Crystal  Space group  System  Method  Result
AlIn5P6  No. 6  (010)-plane biaxial strain: +0.75%  DFT (PBEsol)  electron effective mass 0.07 m₀
BiGd2O2  No. 139  -  LDA+U+SOC  magnetization M 2.78 Bohr magnetons per atom